compound & space group & case & theory & remark & result \\
\hline
MoSi$_{2}$ (molybdenum disilicide) & No. 139 & O interstitial, O incorporated from H$_{2}$O with loss of H$_{2}$, at its preferred site coordinated to 2 Si and 2 Mo & r2SCAN+rVV10 on rescaled r2SCAN geometries & not checked against measurements & solution energy (without zero-point energy) 3.57 eV; solution energy (with zero-point energy from r2SCAN) 3.36 eV \\
calcium interstitial in amorphous La$_{2}$Si$_{2}$O$_{7}$ & - & +2 charge state, Fermi level at the middle of the gap, averaged over supercells using the most stable site in each & r2SCAN+rVV10 on r2SCAN geometries & not checked against measurements; a learned potential made the glass & solution energy (against bulk Ca) -4.72 eV; solution energy (against a free Ca atom) -6.95 eV \\
an extra B atom in amorphous Cu50Ta50 & - & relaxed from the largest voids, mean over sites & r²SCAN & not checked against measurements; a learned potential made the glass & solution energy (against bulk B) -0.59 eV; solution energy at the easiest hop's saddle (against bulk B) 0.32 eV \\
germanium interstitial in amorphous W$_{4}$N & - & largest-void insertion with ionic relaxation, mean of the per-site values & r²SCAN & not checked against measurements; a learned potential made the glass & solution energy (against bulk Ge) 0.66 eV \\
Ti$_{2}$N (dititanium nitride) & No. 136 & Hf substitutional on Ti & PBEsol on r2SCAN geometries & not checked against measurements & solution energy (against bulk Hf and bulk Ti) 0.49 eV \\
Ta$_{4}$N$_{5}$ & No. 87 & Be substitutional on Ta, chemical potentials bounded by the elemental phases or spontaneous vacancy formation, competing compounds not considered & PBEsol on r2SCAN geometries & not checked against measurements & solution energy (Ta-rich, Be from bulk Be) 1.78 eV; solution energy (N-rich, Be from bulk Be) -1.05 eV \\
CoSi$_{2}$ (cobalt disilicide) & No. 225 & Os substitutional on Co & r²SCAN & not checked against measurements & solution energy (against bulk Os and bulk Co) 1.18 eV \\
NbC & Fm-3m & In on Nb's site, rich limits set by the pure elements or spontaneous vacancies, ignoring other compounds & optB86b-vdW on r2SCAN geometries & not checked against measurements & solution energy (Nb-rich, In from bulk In) 3.95 eV; solution energy (C-rich, In from bulk In) 3.83 eV \\
V$_{2}$AlC (vanadium aluminum carbide) & No. 194 & oxygen trapped by the aluminum vacancy, O uptake from H$_{2}$O with H$_{2}$ evolution, at a site bordered by 2 Al and 2 V, counting the cost of creating the vacancy by moving one Al to its elemental phase & r2SCAN+rVV10 on rescaled r2SCAN geometries & not checked against measurements & solution energy (without zero-point energy) 1.76 eV; solution energy (with zero-point energy from r2SCAN) 1.54 eV \\
RhSi (rhodium silicide) & No. 62 & vanadium substitutional on Si, chemical potentials bounded by the elemental phases or spontaneous vacancy formation, competing compounds not considered & optB86b-vdW on r2SCAN geometries & not checked against measurements & solution energy (Rh-rich, V from bulk V) 0.51 eV; solution energy (Si-rich, V from bulk V) 2.08 eV \\
RuO$_{2}$ (ruthenium(IV) oxide) & No. 136 & boron trapped by the oxygen vacancy, B 4-fold coordinated to O, vacancy creation included, B from B$_{2}$H$_{6}$ precursor giving off H$_{2}$, O removed to its elemental phase & r²SCAN & not checked against measurements; run without spin, though r2SCAN would give the crystal moments & solution energy (without zero-point energy) 1.91 eV; solution energy (with zero-point energy) 1.62 eV \\
ZrB$_{2}$ (zirconium diboride) & No. 191 & Sn interstitial & PBEsol on r2SCAN geometries & not checked against measurements; may not be converged with the cell's size; it pushes an atom of B off its site & solution energy (against bulk Sn) 11.90 eV \\
Ta$_{2}$AlC & No. 194 & Hf substitutional on Ta & r²SCAN & not checked against measurements & solution energy (against bulk Hf and bulk Ta) -0.50 eV \\
TaSi$_{2}$ (tantalum disilicide) & No. 180 & Os interstitial & PBEsol on r2SCAN geometries & not checked against measurements & solution energy (against bulk Os) 3.58 eV \\
Ni2Si & Pnma & interstitial P, most stable site, P takes a site of Si and pushes that atom out, P next to 9 Ni, host Ni/Si displaced off the lattice sites, P taken from PH3 with release of H2 & PBEsol on rescaled r2SCAN geometries & not checked against measurements; the lowest interstitial has a host atom off its site, which may take a high barrier to reach; in the undisturbed crystal it would dissolve less, bind to vacancies more strongly and perhaps move faster & solution energy (without zero-point energy) 3.04 eV; solution energy (with zero-point energy from r2SCAN) 2.88 eV \\
Ir (iridium) & No. 225 & substitutional Cd & optB86b-vdW on r2SCAN geometries & not checked against measurements & solution energy (against bulk Cd) 1.03 eV \\